DFT results

| Crystal | Symmetry | Case | Method | Remark | Result |
|---|---|---|---|---|---|
| NbN | P-6m2 | vacancy-mediated tungsten diffusion, substitutional on the Nb site, paired with V_Nb | DFT-r2SCAN | - | QB(W, TS) from Bader charge analysis 1.51 e; transition-state tungsten magnetic moment 0.04 Bohr magnetons; transition-state relaxation volume -3.5 Å^3; d_min(W-N) at the TS 2.12 Å |
| bare W(110) | - | surface W atom (bonded to 10 W, and to C and W of the adsorbate; 0.2 Å above the adsorbate-free surface's top heavy atom; one of 3 alike) beside reacted W(CO)6 (split into C5O5W (on W) and CO (on W)), coverage 0.88 per nm² | r2SCAN on r2SCAN+rVV10 geometries | other products may be lower | ground-state q_Bader(W) 0.41 e; final-state Bader charge of W, including the core-hole charge -0.18 e; initial-state ΔBE(W 4f7/2) range across like atoms (max − min) 0.29 eV |
| one W atom on free-standing monolayer 1H-WS2 with a vacancy of one W and three of its S neighbours (cut from the upper face) | - | adsorption site on approach from below | r2SCAN+rVV10 | - | Bader charge on the W atom 0.90 e; Hirshfeld spin moment of W 0.00 Bohr magnetons; net spin moment 0 Bohr magnetons; d_min(W–S) 2.34 Å; shortest W-W distance 2.98 Å |
| amorphous Al2O3 sandwiched between W(110) electrodes with 6.2 additional O atoms/nm² | - | W atom (bonded to 2 O at 2.03 to 2.17 Å and 8 W at 2.62 to 3.20 Å; 4.6 Å from the defect's centre; in the electrode's outer plane) at Cl on O's site (1.8 Å into the amorphous Al2O3 from the electrode's outer plane) in a stack | DFT-r2SCAN | one small model of the interface; the stack has a lower, rebuilt form; includes a wider rearrangement of the stack; atoms move off their sites | q_Bader(W) in the ground state 0.57 e |
| p(2×1)-O/Mo(110) (0.5 ML, threefold hollow) | - | W atom (bonded to 6 C) of intact adsorbed W(CO)6, surface coverage 0.89 nm⁻² | r2SCAN on r2SCAN+rVV10 geometries | at best metastable, as a reacted form is lower | ground-state q_Bader(W) 1.58 e; final-state Bader charge of W, including the core-hole charge 1.29 e; Bader electrons gained by the adsorbate upon core-hole creation (overestimates the charge transfer) 0.73 |
| interstitial W in amorphous W2C | - | inserted into the largest voids, then relaxed, average over sites | DFT-r2SCAN | a learned potential made the glass | QB(W), relaxed site 0.84 e; QTAIM atomic volume of W at the equilibrium position 13.5 Å^3; magnetic moment of W at rest 0.0 Bohr magnetons; relaxed NN distance around W 2.13 Å |
| one W atom on free-standing graphene with a trivacancy | - | where it lands | r2SCAN+rVV10 | - | Bader charge on the W atom 1.66 e; Hirshfeld spin moment of W 1.23 Bohr magnetons; net spin moment 1 Bohr magnetons; d_min(W–C) 2.06 Å |
| monoclinic HfO2(-111) hydroxylated to 2.3 bridged and 2.3 terminal OH groups/nm² | - | W atom (bonded to 6 C) of intact adsorbed W(CO)6, surface coverage 0.76 nm⁻² | r2SCAN on r2SCAN+rVV10 geometries | a bond of the surface opens | ground-state q_Bader(W) 1.59 e; final-state Bader charge of W, including the core-hole charge 1.30 e; Bader electrons gained by the adsorbate upon core-hole creation (overestimates the charge transfer) 0.16 |
| interstitial W in amorphous Ti42Si8N50 | - | inserted into the largest voids, then relaxed, average over sites | DFT-r2SCAN | a learned potential made the glass | QB(W), relaxed site 0.98 e; QTAIM atomic volume of W at the equilibrium position 16.2 Å^3; magnetic moment of W at rest 0.0 Bohr magnetons; relaxed NN distance around W 2.00 Å |
| single W atom on unsupported pristine monolayer hexagonal BN at 6% equibiaxial tensile strain | - | adsorbed state, relaxed | r2SCAN+rVV10 | - | Bader charge on the W atom 0.16 e; Hirshfeld spin moment of W 5.37 Bohr magnetons; net spin moment 6 Bohr magnetons; d_min(W–N) 2.56 Å; d_min(W–B) 2.61 Å |
| Si-terminated bare CoSi2(111) surface (outermost trilayer Si-Co-Si) | - | W atom (in Cl2W; bonded to 2 Cl, and to 4 Si and 3 Co of the surface) of reacted WCl5 (split into Cl2W (on Co and Si), 2 × Cl (on Si) and Cl (on Co and Si)), surface coverage 0.91 nm⁻² | r2SCAN on r2SCAN+rVV10 geometries | other products may be lower | ground-state q_Bader(W) 0.87 e; final-state Bader charge of W, including the core-hole charge 0.17 e; Bader electrons gained by the adsorbate upon core-hole creation (overestimates the charge transfer) 1.61 |
| gaseous bis(tert-butylimido)bis(dimethylamido)tungsten (W(NtBu)2(NMe2)2) | - | W atom (bonded to 4 N), molecule in isolation | r2SCAN on r2SCAN+rVV10 geometries | - | ground-state q_Bader(W) 2.41 e; final-state Bader charge of W, including the core-hole charge 2.14 e |
| orthorhombic Hf0.5Zr0.5O2 MIM structure (W(001) electrodes, O excess of 6.0 atoms/nm²) | - | W atom (bonded to 1 H at 1.86 Å, 2 O at 2.16 to 2.17 Å and 6 W at 2.66 to 3.41 Å; bonded to the added H; in the electrode's outer plane that the polarization points towards) at interstitial H (0.4 Å outside the electrode's outer plane that the polarization points towards) in a stack | DFT-r2SCAN | one small model of the interface; the stack has a lower, rebuilt form | q_Bader(W) in the ground state 0.72 e |
| clean Ru(0001) | - | W atom (bonded to 5 Cl, and to 3 Ru of the surface) of intact adsorbed WCl5, surface coverage 0.99 nm⁻² | r2SCAN on r2SCAN+rVV10 geometries | at best metastable, as a reacted form is lower | ground-state q_Bader(W) 1.63 e; final-state Bader charge of W, including the core-hole charge 1.18 e; local spin moment ms(W) in the ground state 0.84 Bohr magnetons; on-site spin magnetic moment μs of W (XPS final state, with core hole) -0.01 Bohr magnetons; Bader electrons gained by the adsorbate upon core-hole creation (overestimates the charge transfer) 1.24 |
| TiC | Fm-3m | diffusion of interstitial tungsten | DFT-r2SCAN | - | QB(W, TS) from Bader charge analysis 1.04 e; transition-state tungsten magnetic moment 0.0 Bohr magnetons; transition-state relaxation volume 27.8 Å^3; d_min(W-C) at the TS 1.91 Å; d_min(W-Ti) at the TS 2.19 Å |
| interstitial W in amorphous Ir45Ta55 | - | inserted into the largest voids, then relaxed, average over sites | DFT-r2SCAN | a learned potential made the glass | Bader charge of W at the saddle point of the lowest-barrier hop 0.03 e; atoms-in-molecules (AIM) volume of W at the saddle of the easiest diffusion jump 17.0 Å^3; magnetic moment of W at the saddle point of the lowest-barrier hop 0.0 Bohr magnetons; first-neighbor distance of W at the saddle of the hop with the lowest activation energy 2.48 Å |
| one W atom on free-standing monolayer InSe with one Se vacancy in the upper face | - | where it lands from above | r2SCAN+rVV10 | - | Bader charge on the W atom 0.37 e; Hirshfeld spin moment of W 3.19 Bohr magnetons; net spin moment 4 Bohr magnetons; d_min(W–Se) 2.67 Å; d_min(W–In) 2.71 Å |
| interstitial W in amorphous Ta36Si14N50 | - | inserted into the largest voids, then relaxed, average over sites | DFT-r2SCAN | a learned potential made the glass | Bader charge of W at the saddle point of the lowest-barrier hop 1.11 e; atoms-in-molecules (AIM) volume of W at the saddle of the easiest diffusion jump 15.6 Å^3; magnetic moment of W at the saddle point of the lowest-barrier hop 0.2 Bohr magnetons; first-neighbor distance of W at the saddle of the hop with the lowest activation energy 2.00 Å |
| interstitial W in amorphous NbN | - | inserted into the largest voids, then relaxed, average over sites | DFT-r2SCAN | a learned potential made the glass | Bader charge of W at the saddle point of the lowest-barrier hop 0.91 e; atoms-in-molecules (AIM) volume of W at the saddle of the easiest diffusion jump 16.2 Å^3; magnetic moment of W at the saddle point of the lowest-barrier hop 0.0 Bohr magnetons; first-neighbor distance of W at the saddle of the hop with the lowest activation energy 1.99 Å |
| RuAl | Pm-3m | W on Al's site at the top of the slip by [001] on (110) | DFT-r2SCAN | this method probably overstates the magnetism | tungsten Bader net charge at the nearest site to the fault plane 0.79 e; dNN(W), site closest to fault plane 2.464 Å; net atomic charge of W from Bader analysis, far from the fault 0.91 e; nearest-neighbor distance of W far from the fault 2.592 Å |
| monoclinic HfO2(010) between W(110) electrodes | - | W atom (bonded to 14 W at 2.69 to 3.19 Å; 4.4 Å into the electrode from the electrode's outer plane) in a stack | DFT-r2SCAN | one small model of the interface | q_Bader(W) in the ground state 0.01 e |
| bare monoclinic ZrO2(-111) | - | W atom (in F5W; bonded to 5 F, and to 2 O of the surface) of reacted WF6 (split into F5W (on O and Zr) and F (on Zr)), coverage 0.75 per nm² | r2SCAN on r2SCAN+rVV10 geometries | other products may be lower | ground-state q_Bader(W) 3.27 e |
| bare α-Al2O3(0001) | - | W atom (in F4W; bonded to 4 F, and to 3 O of the surface) of reacted WF6 (split into F4W (on Al and O) and 2 × F (on Al)), coverage 0.73 per nm² | r2SCAN on r2SCAN+rVV10 geometries | other products may be lower | ground-state q_Bader(W) 3.23 e |
| interstitial W in amorphous W4N | - | inserted into the largest voids, then relaxed, average over sites | DFT-r2SCAN | a learned potential made the glass | QB(W), relaxed site 0.47 e; QTAIM atomic volume of W at the equilibrium position 14.7 Å^3; magnetic moment of W at rest 0.0 Bohr magnetons; relaxed NN distance around W 2.06 Å |